Simulation summary

- hexagonal Al3Ni2Y in P6/mmm, No. 191: r²SCAN formation energy per atom -0.7 eV atom⁻¹
- monoclinic AsCuIn2Te2 in Cc, No. 9: r2SCAN+rVV10 bulk modulus K 53 GPa
- hexagonal GeTi2 in P-62m, No. 189: G₀W₀@r2SCAN hot-electron lifetime at 2 eV (G0W0) 4.7 fs, G₀W₀ IMFP for 2 eV electrons 0.7 nm, G₀W₀ IMFP for 5 eV electrons 0.2 nm, inelastic lifetime τ of 2 eV holes in the G0W0 approximation 5.0 fs, hot-hole inelastic mean free path λh at 2 eV from one-shot GW 1.2 nm
- T′-phase CuO4Sm2: r²SCAN formation energy per atom -2.9 eV atom⁻¹
- Bi4Te5S in Cm: rev-vdW-DF2 formation energy per atom -0.2 eV atom⁻¹
- orthorhombic Ag2SnTe4Tl2 in Fmm2, No. 42: HSE computed electronic band gap 1.0 eV
- hexagonal BaSiZn in P63/mmc, No. 194: a learned potential, harmonic, on a structure that the potential relaxed and DFT didn't lowest Γ-point optical phonon frequency from a machine-learned potential (negative if imaginary) 70 cm-1, ω_max(Γ) (MLIP, no LO-TO splitting) 261 cm-1, lowest vibrational wavenumber among modes that double the unit cell (machine-learned force field, negative when imaginary) 43 cm-1, imaginary soft-mode frequency from an ML potential (most negative value, 0 if none) 0 cm-1, highest phonon frequency from a machine-learned interatomic potential 292 cm-1, average phonon frequency from a machine-learning interatomic potential 144 cm-1
- trigonal C2NbTa3 in P3m1, No. 156: r2SCAN, with independent particles extinction coefficient κ of the film at a wavelength of 365 nm 2.36, film n at 365 nm 2.94
- rhombohedral Pb2SSe in R-3m, No. 166: r2SCAN+rVV10 ρ 7.91 g/cc, energy above the convex hull of competing phases 4 meV/atom, cohesive energy per atom 3.66 eV atom⁻¹
- rhombohedral Ni4O8Sr in R-3m, No. 166: harmonic phonons in HSE06 (with PBEsol+U's Born charges) mean phonon wavenumber at the HSE06 level 430 cm-1, E_ZPE from HSE06 phonons 80.0 meV/atom, HSE06 frequency of the lowest cell-doubling zone-boundary mode (imaginary modes shown as negative) 46 cm-1, HSE06 maximum phonon frequency ω_max 699 cm-1, HSE06 mean force constant of O 260 N/m, average vibrational frequency of oxygen atoms with the HSE06 hybrid functional 509 cm-1
- BiSb3Se6 in P21/m: r2SCAN's bands fitted to HSE06's (with spin-orbit coupling) SOC-included HSE06 gap of the input bands 0.55 eV
- monoclinic La7Rh5 in Cm, No. 8: r²SCAN formation energy per atom -0.7 eV atom⁻¹
- HP-LaPdSn, (10-10) face: r²SCAN E_surf 1.1 J/m²
- tetragonal Ca2HoZn3 in P4/mmm, No. 123, (103) face: r²SCAN work function Φ 3.3 eV
- orthorhombic Ba2PtZn in Amm2, No. 38: r²SCAN V/N 33 Å³/atom
- Rh2In5 in C2/m, (31-1) surface: r2SCAN+rVV10 work function Φ 4.3 eV